LDA run on Pca2₁ ZrO₂ with Ba on 3.12% and Ta on 6.25% of the cation sites, stress-free, one quasi-random Zr29Ta2BaO64 cell, single domain, axis 1 the long one and 3 along the polarization as counted from fluorite (remark: not checked against measurements) finished: elastic constant C11 = 376 GPa, elastic constant C22 = 373 GPa, elastic constant C33 = 340 GPa, elastic constant C23 = 127 GPa, elastic constant C13 = 119 GPa, elastic constant C12 = 158 GPa
PBEsol run on Nd-doped polar orthorhombic HfO₂ (Pca2₁) with Nd on 12.5% of cation sites and charge-compensating vacancies on 3.12% of O sites, stress-free, one quasi-random Hf28Nd4O62 cell, single domain, axis 1 the long one and 3 along the polarization as counted from fluorite (remark: not checked against measurements; the polar phase is strongly distorted) finished: elastic constant C11 = 302 GPa, elastic constant C22 = 387 GPa, elastic constant C33 = 374 GPa, elastic constant C23 = 134 GPa, elastic constant C13 = 93 GPa, elastic constant C12 = 126 GPa
LDA run on polar orthorhombic (Pca21) ZrO2 with Gd on 12.5% of the cation sites, Ge on 6.25% of the cation sites and compensating vacancies on 3.12% of the O sites, stress-free, one quasi-random Zr26Gd4Ge2O62 cell, single domain, axis 1 the long one and 3 along the polarization as counted from fluorite (remark: not checked against measurements; the polar phase is strongly distorted) finished: elastic constant C11 = 331 GPa, elastic constant C22 = 375 GPa, elastic constant C33 = 348 GPa, elastic constant C23 = 125 GPa, elastic constant C13 = 111 GPa, elastic constant C12 = 133 GPa
PBEsol run on polar orthorhombic (Pca21) Hf₀.₅Zr₀.₅O₂, (011) film at -2% biaxial strain, one quasi-random Hf16Zr16O64 cell, single domain, axis 1 the long one and 3 along the polarization as counted from fluorite (remark: not checked against measurements) finished: elastic constant C11 = 434 GPa, elastic constant C22 = 419 GPa, elastic constant C33 = 392 GPa, elastic constant C23 = 144 GPa, elastic constant C13 = 141 GPa, elastic constant C12 = 182 GPa
LDA run on wurtzite AlN doped with 8.33% Lu on the cation sites, (0001) film at -3% biaxial strain, one quasi-random Al44Lu4N48 cell, single domain (remark: not checked against measurements) finished: elastic constant C11 = 402 GPa, elastic constant C12 = 182 GPa, elastic constant C13 = 131 GPa, elastic constant C33 = 400 GPa, elastic constant C44 = 89 GPa
LDA run on polar orthorhombic (Pca21) Hf₀.₅Zr₀.₅O₂ with Ge on 9.38% of the cation sites, stress-free, one quasi-random Zr15Hf14Ge3O64 cell, single domain, axis 1 the long one and 3 along the polarization as counted from fluorite (remark: not checked against measurements) finished: elastic constant C11 = 343 GPa, elastic constant C22 = 394 GPa, elastic constant C33 = 398 GPa, elastic constant C23 = 144 GPa, elastic constant C13 = 118 GPa, elastic constant C12 = 142 GPa
HSE06 run on Dy-doped polar orthorhombic ZrO₂ (Pca2₁) with Dy on 6.25% of cation sites and charge-compensating vacancies on 1.56% of O sites, stress-free, one quasi-random Zr30Dy2O63 cell, single domain, axis 1 the long one and 3 along the polarization as counted from fluorite (remark: not checked against measurements) finished: elastic constant C11 = 333 GPa, elastic constant C22 = 386 GPa, elastic constant C33 = 385 GPa, elastic constant C23 = 128 GPa, elastic constant C13 = 101 GPa, elastic constant C12 = 132 GPa
r2SCAN+rVV10 run on Sc-doped wurtzite AlN with Sc on 50% of cation sites, confined to alternate (0001) planes, stress-free, Al24Sc24N48 cell, single domain finished: elastic constant C11 = 281 GPa, elastic constant C12 = 126 GPa, elastic constant C13 = 134 GPa, elastic constant C33 = 202 GPa, elastic constant C44 = 74 GPa
r2SCAN+rVV10 run on wurtzite Al₀.₆₇Sc₀.₃₃N doped with 4.17% Lu on the cation sites, stress-free, one quasi-random Al30Sc16Lu2N48 cell, single domain (remark: not checked against measurements) finished: elastic constant C11 = 302 GPa, elastic constant C12 = 152 GPa, elastic constant C13 = 135 GPa, elastic constant C33 = 194 GPa, elastic constant C44 = 103 GPa
r2SCAN+rVV10 run on wurtzite Al₀.₆₇Sc₀.₃₃N co-doped with Zn (8.33% of cation sites) and Ti (8.33% of cation sites), stress-free, one quasi-random Al24Sc16Ti4Zn4N48 cell, single domain (remark: not checked against measurements) finished: elastic constant C11 = 291 GPa, elastic constant C12 = 154 GPa, elastic constant C13 = 136 GPa, elastic constant C33 = 167 GPa, elastic constant C44 = 97 GPa
r2SCAN run on wurtzite Al0.75Sc0.25N with Zr on 18.8% of the cation sites and compensating vacancies on 6.25% of the cation sites, stress-free, one quasi-random Al24Sc12Zr9N48 cell, single domain (remark: not checked against measurements) finished: elastic constant C11 = 265 GPa, elastic constant C12 = 159 GPa, elastic constant C13 = 129 GPa, elastic constant C33 = 152 GPa, elastic constant C44 = 114 GPa
r2SCAN run on wurtzite AlN with Ca on 4.17% of the cation sites and Zr on 4.17% of the cation sites, stress-free, one quasi-random Al44Ca2Zr2N48 cell, single domain (remark: not checked against measurements) finished: elastic constant C11 = 363 GPa, elastic constant C12 = 138 GPa, elastic constant C13 = 113 GPa, elastic constant C33 = 327 GPa, elastic constant C44 = 111 GPa
HSE06 run on Be-doped polar orthorhombic HfO₂ (Pca2₁) with Be on 6.25% of cation sites and charge-compensating vacancies on 3.12% of O sites, stress-free, one quasi-random Hf30Be2O62 cell, single domain, axis 1 the long one and 3 along the polarization as counted from fluorite (remark: not checked against measurements) finished: elastic constant C11 = 314 GPa, elastic constant C22 = 379 GPa, elastic constant C33 = 387 GPa, elastic constant C23 = 125 GPa, elastic constant C13 = 95 GPa, elastic constant C12 = 119 GPa
LDA run on Pca2₁ HfO₂ with Y on 6.25% and Ta on 6.25% of the cation sites, (001) film at -2% biaxial strain, one quasi-random Hf28Y2Ta2O64 cell, single domain, axis 1 the long one and 3 along the polarization as counted from fluorite (remark: not checked against measurements) finished: elastic constant C11 = 481 GPa, elastic constant C22 = 421 GPa, elastic constant C33 = 430 GPa, elastic constant C23 = 161 GPa, elastic constant C13 = 161 GPa, elastic constant C12 = 217 GPa
LDA run on wurtzite GaN doped with 16.7% Gd on the cation sites, (0001) film at -2% biaxial strain, one quasi-random Ga40Gd8N48 cell, single domain (remark: not checked against measurements) finished: elastic constant C11 = 305 GPa, elastic constant C12 = 155 GPa, elastic constant C13 = 126 GPa, elastic constant C33 = 324 GPa, elastic constant C44 = 65 GPa
LDA run on Y-doped polar orthorhombic Hf₀.₅Zr₀.₅O₂ (Pca2₁) with Y on 6.25% of cation sites and charge-compensating vacancies on 1.56% of O sites, (111) film at +3% biaxial strain, one quasi-random Hf15Zr15Y2O63 cell, single domain, axis 1 the long one and 3 along the polarization as counted from fluorite (remark: not checked against measurements) finished: elastic constant C11 = 295 GPa, elastic constant C22 = 364 GPa, elastic constant C33 = 365 GPa, elastic constant C23 = 109 GPa, elastic constant C13 = 85 GPa, elastic constant C12 = 103 GPa
HSE06 run on Ba-doped polar orthorhombic HfO₂ (Pca2₁) with Ba on 9.38% of cation sites and charge-compensating vacancies on 4.69% of O sites, stress-free, one quasi-random Hf29Ba3O61 cell, single domain, axis 1 the long one and 3 along the polarization as counted from fluorite (remark: not checked against measurements; a more distorted form of the stress-free polar phase is lower) finished: elastic constant C11 = 271 GPa, elastic constant C22 = 308 GPa, elastic constant C33 = 300 GPa, elastic constant C23 = 92 GPa, elastic constant C13 = 68 GPa, elastic constant C12 = 96 GPa
PBEsol run on polar orthorhombic (Pca21) Hf0.75Zr0.25O2 with Sr on 6.25% of the cation sites and compensating vacancies on 3.12% of the O sites, stress-free, one quasi-random Hf23Zr7Sr2O62 cell, single domain, axis 1 the long one and 3 along the polarization as counted from fluorite (remark: not checked against measurements) finished: elastic constant C11 = 346 GPa, elastic constant C22 = 342 GPa, elastic constant C33 = 345 GPa, elastic constant C23 = 115 GPa, elastic constant C13 = 112 GPa, elastic constant C12 = 137 GPa
LDA run on wurtzite GaN with Li on 4.17% of the cation sites and P on 4.17% of the cation sites, stress-free, one quasi-random Ga44Li2P2N48 cell, single domain (remark: not checked against measurements) finished: elastic constant C11 = 347 GPa, elastic constant C12 = 131 GPa, elastic constant C13 = 96 GPa, elastic constant C33 = 387 GPa, elastic constant C44 = 92 GPa
PBEsol run on wurtzite AlN doped with 33.3% Sc on the cation sites, stress-free, one quasi-random Al32Sc16N48 cell, single domain finished: elastic constant C11 = 297 GPa, elastic constant C12 = 149 GPa, elastic constant C13 = 133 GPa, elastic constant C33 = 185 GPa, elastic constant C44 = 97 GPa
r2SCAN run on wurtzite GaN co-doped with Mg (16.7% of cation sites) and Hf (16.7% of cation sites), stress-free, one quasi-random Ga32Mg8Hf8N48 cell, single domain (remark: not checked against measurements) finished: elastic constant C11 = 286 GPa, elastic constant C12 = 128 GPa, elastic constant C13 = 109 GPa, elastic constant C33 = 253 GPa, elastic constant C44 = 80 GPa
HSE06 run on hexagonal wurtzite Al₀.₇₅Sc₀.₂₅N with compensating cation and N vacancies at sublattice site fractions of 4.17% and 4.17% respectively, stress-free, one quasi-random Al34Sc12N46 cell, single domain finished: elastic constant C11 = 291 GPa, elastic constant C12 = 141 GPa, elastic constant C13 = 110 GPa, elastic constant C33 = 170 GPa, elastic constant C44 = 99 GPa
PBEsol run on wurtzite AlN co-doped with Ca (8.33% of cation sites) and Zr (8.33% of cation sites), (0001) film at -2% biaxial strain, one quasi-random Al40Ca4Zr4N48 cell, single domain (remark: not checked against measurements) finished: elastic constant C11 = 327 GPa, elastic constant C12 = 153 GPa, elastic constant C13 = 120 GPa, elastic constant C33 = 311 GPa, elastic constant C44 = 80 GPa
r2SCAN+rVV10 run on Ba-doped polar orthorhombic ZrO₂ (Pca2₁) with Ba on 3.12% of cation sites and charge-compensating vacancies on 1.56% of O sites, (001) film at -1% biaxial strain, one quasi-random Zr31BaO63 cell, single domain, axis 1 the long one and 3 along the polarization as counted from fluorite (remark: not checked against measurements) finished: elastic constant C11 = 392 GPa, elastic constant C22 = 352 GPa, elastic constant C33 = 363 GPa, elastic constant C23 = 123 GPa, elastic constant C13 = 118 GPa, elastic constant C12 = 159 GPa
r2SCAN+rVV10 run on wurtzite Al0.75Sc0.25N with B on 8.33% of the cation sites, (0001) film at -2% biaxial strain, one quasi-random Al32Sc12B4N48 cell, single domain (remark: not checked against measurements) finished: elastic constant C11 = 323 GPa, elastic constant C12 = 156 GPa, elastic constant C13 = 128 GPa, elastic constant C33 = 294 GPa, elastic constant C44 = 87 GPa
HSE06 run on Sm-doped polar orthorhombic HfO₂ (Pca2₁) with Sm on 18.8% of cation sites and charge-compensating vacancies on 4.69% of O sites, stress-free, one quasi-random Hf26Sm6O61 cell, single domain, axis 1 the long one and 3 along the polarization as counted from fluorite (remark: not checked against measurements; the polar phase is strongly distorted) finished: elastic constant C11 = 330 GPa, elastic constant C22 = 382 GPa, elastic constant C33 = 379 GPa, elastic constant C23 = 129 GPa, elastic constant C13 = 108 GPa, elastic constant C12 = 120 GPa
r2SCAN run on ferroelectric orthorhombic (Pca2_1) Hf₀.₂₅Zr₀.₇₅O₂ with 3.12% uncompensated oxygen vacancies (per O site), stress-free, one quasi-random Zr24Hf8O62 cell, single domain, axis 1 the long one and 3 along the polarization as counted from fluorite (remark: not checked against measurements) finished: elastic constant C11 = 359 GPa, elastic constant C22 = 378 GPa, elastic constant C33 = 353 GPa, elastic constant C23 = 120 GPa, elastic constant C13 = 104 GPa, elastic constant C12 = 141 GPa
r2SCAN run on polar orthorhombic (Pca21) HfO2 with Co on 9.38% of the cation sites and compensating vacancies on 4.69% of the O sites, stress-free, one quasi-random Hf29Co3O61 cell, single domain, axis 1 the long one and 3 along the polarization as counted from fluorite (remark: not checked against measurements) finished: elastic constant C11 = 335 GPa, elastic constant C22 = 373 GPa, elastic constant C33 = 376 GPa, elastic constant C23 = 127 GPa, elastic constant C13 = 111 GPa, elastic constant C12 = 135 GPa
PBEsol run on wurtzite Al0.75Sc0.25N with Hf on 6.25% of the cation sites and compensating vacancies on 2.08% of the cation sites, (0001) film at +1% biaxial strain, one quasi-random Al32Sc12Hf3N48 cell, single domain (remark: not checked against measurements) finished: elastic constant C11 = 281 GPa, elastic constant C12 = 144 GPa, elastic constant C13 = 126 GPa, elastic constant C33 = 169 GPa, elastic constant C44 = 108 GPa
HSE06 run on wurtzite GaN co-doped with Ca (16.7% of cation sites) and Si (16.7% of cation sites), stress-free, one quasi-random Ga32Ca8Si8N48 cell, single domain (remark: not checked against measurements) finished: elastic constant C11 = 284 GPa, elastic constant C12 = 120 GPa, elastic constant C13 = 96 GPa, elastic constant C33 = 283 GPa, elastic constant C44 = 80 GPa
r2SCAN+rVV10 run on wurtzite Zn0.67Mg0.33O with Ce on 2.08% of the cation sites and compensating vacancies on 2.08% of the cation sites, stress-free, one quasi-random Zn30Mg16CeO48 cell, single domain (remark: not checked against measurements) finished: elastic constant C11 = 186 GPa, elastic constant C12 = 110 GPa, elastic constant C13 = 97 GPa, elastic constant C33 = 185 GPa, elastic constant C44 = 38 GPa
r2SCAN run on wurtzite GaN with Zn on 4.17% of the cation sites and Zr on 4.17% of the cation sites, stress-free, one quasi-random Ga44Zn2Zr2N48 cell, single domain (remark: not checked against measurements) finished: elastic constant C11 = 341 GPa, elastic constant C12 = 133 GPa, elastic constant C13 = 101 GPa, elastic constant C33 = 366 GPa, elastic constant C44 = 91 GPa